Simulation summary

Cu2GaAlSe2S2 [C2] by r²SCAN, averaged at 300 K, over all directions -> average effective mass of holes 1.04 m0
BaSnS₃ [No. 62] by r²SCAN+rVV10, without spin-orbit coupling, averaged at 300 K, over all directions -> average effective mass of holes 1.16 m0
ZnHfN2 [P3m1] by r²SCAN+rVV10, averaged at 300 K -> average effective mass of holes 0.58 m0
BeGeAs₂ [No. 122] by r²SCAN+rVV10, averaged at 300 K -> average effective mass of holes 0.32 m0
Ga₂Si₂O₇ [No. 14] by r²SCAN+rVV10, averaged at 300 K -> average effective mass of holes 6.45 m0
LiGeSbSe₃ [No. 156] by r²SCAN+rVV10, without spin-orbit coupling, averaged at 300 K, over all directions -> average effective mass of holes 0.60 m0
MgCdZn₂O₄ [No. 121] by r²SCAN, averaged at 300 K, over all directions -> average effective mass of holes 1.76 m0
BiCdS2Cl [Pnma] by r²SCAN+rVV10, averaged at 300 K -> average effective mass of holes 2.25 m0
ordered Cd₀.₂Zn₀.₈O [No. 119] by r²SCAN, averaged at 300 K, over all directions -> average effective mass of holes 1.95 m0
Ba2Sc2O5 [Pbam] by r²SCAN, averaged at 300 K, over all directions -> average effective mass of holes 5.16 m0
Al2SiSe [I-42d] by r²SCAN, averaged at 300 K, over all directions -> average effective mass of holes 0.59 m0
orthorhombic perovskite scandium chromite by r²SCAN+U+rVV10, without spin-orbit coupling, averaged at 300 K, over all directions -> average effective mass of holes 4.93 m0
MgPo (magnesium polonide) [No. 216] by r²SCAN+rVV10, averaged at 300 K -> average effective mass of holes 0.83 m0
BaCu₂SnS₄ (CBTS) [No. 152] by r²SCAN, averaged at 300 K, over all directions -> average effective mass of holes 1.19 m0
ordered Mg₀.₈Hg₀.₂S [No. 160] by r²SCAN, averaged at 300 K, over all directions -> average effective mass of holes 1.07 m0
γ-tin nitride by r²SCAN+rVV10, averaged at 300 K -> average effective mass of holes 2.30 m0
ordered Mg₀.₅Zn₀.₅S [No. 115] by a calculation of effective masses (r²SCAN on HSE06's structure, without spin-orbit coupling) -> average effective mass of holes 1.14 m0, hole effective mass in the lightest direction 1.09 m0, effective hole mass mh* along the direction of largest mass 1.27 m0, m*_DOS,h 3.44 m0, splitting between the top two valence bands at the VBM 0.00 eV, minimum energy spacing between the highest and second-highest valence bands near the band edge 0.00 eV
Sr3Al2O6 [I4/mmm] by r²SCAN, averaged at 300 K, over all directions -> average effective mass of holes 1.15 m0
BaLa₂O₄ [No. 227] by r²SCAN+rVV10, averaged at 300 K -> average effective mass of holes 1.71 m0
Ca2Sn3O8 [C2/m] by r²SCAN, averaged at 300 K, over all directions -> average effective mass of holes 6.52 m0
SnTeS [No. 14] by r²SCAN+rVV10, without spin-orbit coupling, averaged at 300 K, over all directions -> average effective mass of holes 0.97 m0
BaSr2Y2Cu2PtO10 [Cm] by r²SCAN+rVV10, without spin-orbit coupling, averaged at 300 K, over all directions -> average effective mass of holes 5.83 m0
Ga₃SiCN₃ [No. 6] by r²SCAN, averaged at 300 K, over all directions -> average effective mass of holes 0.86 m0
gamma-lead tetragermanate by r²SCAN, averaged at 300 K, over all directions -> average effective mass of holes 4.56 m0
Zn₃BeO₄ [No. 121] by r²SCAN, averaged at 300 K, over all directions -> average effective mass of holes 1.69 m0
Ba₂CdO₃ [No. 71] by r²SCAN, averaged at 300 K, over all directions -> average effective mass of holes 1.65 m0
Mg2ZnS3 [Fdd2] by r²SCAN, averaged at 300 K, over all directions -> average effective mass of holes 1.32 m0
CdGaSbSe [No. 160] by r²SCAN+rVV10, averaged at 300 K -> average effective mass of holes 0.34 m0
double perovskite Ba₂ScTaO₆ [No. 225] by r²SCAN+rVV10, averaged at 300 K -> average effective mass of holes 2.07 m0
CoC₂N₄H₂ (cobalt hydrogencyanamide) [No. 58] by r²SCAN+rVV10, without spin-orbit coupling, averaged at 300 K, over all directions -> average effective mass of holes 3.79 m0
ZnBeSi₂N₄ [No. 82] by r²SCAN, averaged at 300 K, over all directions -> average effective mass of holes 2.19 m0
LuGaO₃ [No. 185] by r²SCAN+rVV10, averaged at 300 K -> average effective mass of holes 6.05 m0